With r2SCAN+rVV10, we obtain for a cubic Cs$_{2}$HgAsBr$_{6}$(110) slab in No. 225 a work function Φ of 4.99 eV.

With r2SCAN, we obtain for a rhombohedral CaIrF$_{6}$(11$\bar{2}$6) slab in No. 148 a specific surface energy of 0.48 J/m^2.

Calculations on trigonal GaTiO$_{3}$ in No. 147 (temperature: 300) with HSE06 yield a maximum directional lattice thermal conductivity κ$_{lat}$ at T = 300 K (BTE with HSE06 force constants) of 14.84 W/mK, an isotropic average of κ$_{l}$ at 300 K in the absence of isotopic disorder (HSE06 Boltzmann transport calculation) of 13.68 W/mK, a Γ$_{4ph}$/Γ$_{total}$ of heat-carrying modes (300 K, BTE, HSE06) of 8.8 %, a MFP below which phonons contribute 50% of κ$_{lat}$ at 300 K (HSE06, BTE) of 194.5 nm, a κ$_{lat}$ (a axis, 300 K, HSE06 BTE) of 14.84 W/mK and a κ$_{lat}$ along the b axis at 300 K from the phonon Boltzmann equation in HSE06 of 14.84 W/mK.

With r2SCAN+rVV10, we obtain for La3AlSi2 in Cmcm a modulus of rigidity (G) of 39 GPa and an elastic modulus of 97 GPa.